| Compound | System | Method | Remark | Result |
|---|---|---|---|---|
| amorphous Ga-Zn-O with Ga:Zn = 1:1 | O atom (bonded to 2 Ga and 1 Zn; 2.62 Å from the defect) at interstitial H (charge -1; as a hydroxyl; nearest metals Zn at 2.2 Å, Zn at 2.5 Å, Ga at 2.7 Å, Ga at 2.8 Å and Ga at 3.0 Å) | LAK on r2SCAN geometries | such values missed their lab check; a learned potential made the glass; metals trap two of the electrons | nuclear quadrupole coupling constant C_Q of ¹⁷O 4.58 MHz |
| amorphous Ga-Zn-O with Ga:Zn = 5:1 | O atom (bonded to 4 Ga at 1.90 to 2.25 Å), pristine structure from quench run 5 | LAK on r2SCAN geometries | such values missed their lab check; a learned potential made the glass; the sign means little, as η is near 1 | nuclear quadrupole coupling constant C_Q of ¹⁷O -3.18 MHz |
| non-crystalline In–Ga–Zn oxide with [In]:[Ga]:[Zn] = 4:1:1 | O atom (bonded to 2 In and 1 Zn; 2.88 Å from the defect) at an O vacancy holding one H (charge -1; as H on metal; the missing O was bonded to 4 In; nearest metals In at 1.8 Å, In at 2.1 Å, In at 2.5 Å, In at 2.5 Å and Ga at 3.4 Å) | r²SCAN | such values missed their lab check; a learned potential made the glass; it may ionize in a larger cell; metals trap two of the electrons, and in HSE06 such forms are almost never as stable as charge +1 | nuclear quadrupole coupling constant C_Q of ¹⁷O 4.54 MHz; quadrupolar asymmetry parameter ηQ 0.27 |
| non-crystalline In–Ga–Zn oxide with [In]:[Ga]:[Zn] = 3:2:1 | O atom (bonded to 3 In and 1 Zn at 2.11 to 2.22 Å), pristine structure from quench run 6 | LAK on r2SCAN geometries | such values missed their lab check; a learned potential made the glass; the sign means little, as η is near 1 | nuclear quadrupole coupling constant C_Q of ¹⁷O -3.24 MHz |
| non-crystalline In–Ga–Zn oxide with [In]:[Ga]:[Zn] = 3:1:2 | O atom (bonded to 1 In and 2 Ga; 2.58 Å from the defect) at interstitial H (charge -1; as a hydroxyl; nearest metals Zn at 2.4 Å, Zn at 2.5 Å, Ga at 2.9 Å, Ga at 3.2 Å and In at 3.3 Å) | LAK on r2SCAN geometries | such values missed their lab check; a learned potential made the glass; it may ionize in a larger cell; metals trap two of the electrons, and in HSE06 such forms are almost never as stable as charge +1; includes a lasting rearrangement of the glass | nuclear quadrupole coupling constant C_Q of ¹⁷O 5.20 MHz |
| non-crystalline In–Ga–Zn oxide with [In]:[Ga]:[Zn] = 3:1:1 | O atom (bonded to 3 In; 2.73 Å from the defect) at an O vacancy with one H 4.0 Å away (charge -1; as H on metal; the missing O was bonded to 2 In and 2 Zn; the metals nearest to the vacant site are Ga at 1.6 Å, In at 1.6 Å, Zn at 2.1 Å, Ga at 3.2 Å and Zn at 3.4 Å) | r²SCAN | such values missed their lab check; a learned potential made the glass; it may ionize in a larger cell; metals trap two of the electrons, and in HSE06 such forms are almost never as stable as charge +1 | nuclear quadrupole coupling constant C_Q of ¹⁷O 6.07 MHz; quadrupolar asymmetry parameter ηQ 0.45 |
| amorphous In-Ga oxide (In:Ga = 2:1) | O atom (bonded to 1 In and 2 Ga; 2.73 Å from the defect) at an O vacancy holding one H (charge +1; as H on metal; the missing O was bonded to 1 In and 2 Ga; nearest metals Ga at 1.9 Å, Ga at 2.5 Å, In at 2.6 Å, In at 2.9 Å and Ga at 3.6 Å) | LAK on r2SCAN geometries | such values missed their lab check; a learned potential made the glass | nuclear quadrupole coupling constant C_Q of ¹⁷O 5.12 MHz |
| amorphous In-Ga oxide (In:Ga = 1:5) | O atom (bonded to 3 Ga; 3.50 Å from the defect) at an O vacancy (charge +2; the missing O was bonded to 3 Ga; nearest metals Ga at 1.9 Å, Ga at 2.2 Å, Ga at 2.8 Å, Ga at 3.0 Å and Ga at 3.3 Å) | LAK on r2SCAN geometries | such values missed their lab check; a learned potential made the glass; includes a lasting rearrangement of the glass | nuclear quadrupole coupling constant C_Q of ¹⁷O 5.57 MHz |
| amorphous In-Zn-O with In:Zn = 2:1 | O atom (bonded to 4 In; 2.99 Å from the defect) at interstitial H (charge -1; as a hydroxyl; nearest metals In at 2.4 Å, In at 2.7 Å, In at 2.7 Å, In at 2.8 Å and Zn at 2.8 Å) | r²SCAN | such values missed their lab check; a learned potential made the glass; the structure isn't a minimum in HSE06; it may ionize in a larger cell; metals trap two of the electrons, and in HSE06 such forms are almost never as stable as charge +1 | nuclear quadrupole coupling constant C_Q of ¹⁷O -1.00 MHz; quadrupolar asymmetry parameter ηQ 0.57 |
| a-InGaZnO4 cooled at a rate of 3 × 10¹² K/s | O atom (bonded to 2 Ga and 1 Zn at 1.85 to 2.04 Å), pristine structure from quench run 6 | LAK on r2SCAN geometries | such values missed their lab check; a learned potential made the glass | nuclear quadrupole coupling constant C_Q of ¹⁷O 4.22 MHz |
| non-crystalline In–Ga–Zn oxide with [In]:[Ga]:[Zn] = 2:1:2 | O atom (bonded to 4 Zn at 1.94 to 2.02 Å), pristine structure from quench run 5 | LAK on r2SCAN geometries | such values missed their lab check; a learned potential made the glass | nuclear quadrupole coupling constant C_Q of ¹⁷O -2.03 MHz |
| non-crystalline In–Ga–Zn oxide with [In]:[Ga]:[Zn] = 1:4:1 | O atom (bonded to 1 In and 2 Ga at 1.82 to 2.12 Å), pristine structure from quench run 3 | r2SCAN with semicore states | such values missed their lab check; a learned potential made the glass | nuclear quadrupole coupling constant C_Q of ¹⁷O 5.07 MHz |
| non-crystalline In–Ga–Zn oxide with [In]:[Ga]:[Zn] = 2:1:3 | O atom (bonded to 1 In and 2 Zn at 1.88 to 2.06 Å), pristine structure from quench run 3 | r2SCAN with semicore states | such values missed their lab check; a learned potential made the glass | nuclear quadrupole coupling constant C_Q of ¹⁷O 5.20 MHz |
| non-crystalline In–Ga–Zn oxide with [In]:[Ga]:[Zn] = 1:3:2 | O atom (bonded to 2 In, 1 Ga and 1 Zn; 2.91 Å from the defect) at an O vacancy with one H 2.1 Å away (charge -1; as H on metal; the missing O was bonded to 1 In, 1 Ga and 1 Zn; the metals nearest to the vacant site are Zn at 1.5 Å, Ga at 1.6 Å, In at 2.4 Å, Ga at 3.1 Å and Zn at 3.3 Å) | LAK on r2SCAN geometries | such values missed their lab check; a learned potential made the glass; the structure isn't a minimum in HSE06; metals trap two of the electrons, and in HSE06 such forms are almost never as stable as charge +1 | nuclear quadrupole coupling constant C_Q of ¹⁷O 2.35 MHz |
| amorphous Ga-Zn-O with Ga:Zn = 2:1 | O atom (bonded to 2 Ga and 1 Zn; 3.55 Å from the defect) at interstitial H (charge -1; as a hydroxyl; nearest metals Ga at 2.4 Å, Ga at 2.6 Å, Ga at 2.9 Å, Zn at 3.0 Å and Ga at 3.1 Å) | r²SCAN | such values missed their lab check; a learned potential made the glass; metals trap two of the electrons | nuclear quadrupole coupling constant C_Q of ¹⁷O 6.46 MHz; quadrupolar asymmetry parameter ηQ 0.33 |
| non-crystalline In–Ga–Zn oxide with [In]:[Ga]:[Zn] = 1:1:4 | O atom (bonded to 1 Ga and 3 Zn; 3.88 Å from the defect) at interstitial H (charge -1; as a hydroxyl; nearest metals Zn at 2.5 Å, Zn at 2.5 Å, Zn at 2.5 Å, Zn at 2.8 Å and Ga at 3.2 Å) | HSE06 on r2SCAN geometries | such values missed their lab check; a learned potential made the glass; it may ionize in a larger cell; metals trap two of the electrons, and in HSE06 such forms are almost never as stable as charge +1 | nuclear quadrupole coupling constant C_Q of ¹⁷O 2.48 MHz |